Computed values

r²SCAN+SOC predicts that hole-type charge carriers in BaSrOTe (No. 129) has a Seebeck coefficient at 600 K (doping 1e+18 per cm³) of 712 μV/K, a Seebeck coefficient at 600 K (doping 1e+19 per cm³) of 514 μV/K, a Seebeck coefficient at 600 K (doping 1e+20 per cm³) of 319 μV/K and a Seebeck coefficient at 600 K (doping 1e+21 per cm³) of 140 μV/K.